Simulation summary

compound; symmetry; system; functional; remark; sole stable charge state [e]
tetragonal PbTiO3; P4mm; Sn on Ti's site; r2SCAN with HSE06 band edges; a further charge may be stable; 0.00